{"formula": "Y3Pd3Si2Ge", "sg": "P-62m", "xc": "r²SCAN", "energy of formation [eV per atom]": -0.99}
{"formula": "Zr5Ta3Rh", "sg": "#44", "xc": "PET-OMat-S (machine-learned potential)", "energy of formation [eV per atom]": -0.03}
{"formula": "Ca4PdN2", "sg": "Cmcm", "xc": "HSE06", "energy of formation [eV per atom]": -0.68}
{"formula": "Sb4S3SeTe2", "sg": "#160", "xc": "LDA", "remark": "doubtful: it includes the strain energy of another functional's geometry", "energy of formation [eV per atom]": -0.24}
{"formula": "CsAuSe2S", "sg": "C2/c", "xc": "PBEsol", "energy of formation [eV per atom]": -0.46}
{"formula": "Zr3InC", "sg": "C2/m", "xc": "PBEsol", "energy of formation [eV per atom]": -0.58}
{"formula": "Ca2MgAg4Al3", "sg": "P-4m2", "xc": "r²SCAN", "remark": "doubtful: it includes the strain energy of another functional's geometry", "energy of formation [eV per atom]": -0.24}
{"formula": "Bi2STeI2", "sg": "#6", "xc": "rVV10", "energy of formation [eV per atom]": -0.57}
{"formula": "Y5ZrN6", "sg": "#12", "xc": "SevenNet-0 (machine-learned potential)", "energy of formation [eV per atom]": -1.71}
{"formula": "W4Ge3Si5", "sg": "#38", "xc": "r²SCAN", "energy of formation [eV per atom]": -0.12}
{"formula": "Pd2Cu2InSn", "sg": "I4mm", "xc": "PBEsol", "energy of formation [eV per atom]": -0.27}
{"formula": "Sc3CuO", "sg": "Cmcm", "xc": "r²SCAN", "energy of formation [eV per atom]": -1.44}
{"formula": "Pb7S5SeTe", "sg": "#44", "xc": "SCAN", "remark": "doubtful: it includes the strain energy of another functional's geometry", "energy of formation [eV per atom]": -0.57}
{"formula": "Mg3Au2InGe3", "sg": "#8", "xc": "HSE06", "energy of formation [eV per atom]": -0.19}
{"formula": "InPd4Bi3", "sg": "#44", "xc": "PET-MAD-S 1.6 (machine-learned potential)", "energy of formation [eV per atom]": -0.34}
{"formula": "In4GaAs2Sb3", "sg": "#44", "xc": "PET-OMAD-S (machine-learned potential)", "energy of formation [eV per atom]": -0.11}
{"formula": "Pt4Cu2InGa", "sg": "#139", "xc": "SCAN", "remark": "doubtful: it includes the strain energy of another functional's geometry", "energy of formation [eV per atom]": -0.46}
{"formula": "Ti4Pt5Zn", "sg": "P4/mmm", "xc": "HSE06", "remark": "doubtful: it includes the strain energy of another functional's geometry", "energy of formation [eV per atom]": -0.96}
{"formula": "Hf2PtS2Se4", "sg": "Cm", "xc": "PET-OMat-S (machine-learned potential)", "remark": "doubtful: it includes the strain energy of another functional's geometry", "energy of formation [eV per atom]": -1.02}
{"formula": "Ga4Si2SeS", "sg": "#82", "xc": "vdW-DF2", "energy of formation [eV per atom]": -0.31}
{"formula": "MoPt2Se2S3Te", "sg": "#1", "xc": "r²SCAN", "remark": "doubtful: it includes the strain energy of another functional's geometry", "energy of formation [eV per atom]": -0.38}
{"formula": "La2Ni2Pd4B", "sg": "#139", "xc": "r²SCAN", "energy of formation [eV per atom]": -0.55}
{"formula": "Sn4Se4S", "sg": "Cm", "xc": "HSE06", "remark": "doubtful: it includes the strain energy of another functional's geometry", "energy of formation [eV per atom]": -0.33}
{"formula": "WCrB", "sg": "#62", "xc": "HSE06", "remark": "doubtful: it includes the strain energy of another functional's geometry", "energy of formation [eV per atom]": -0.05}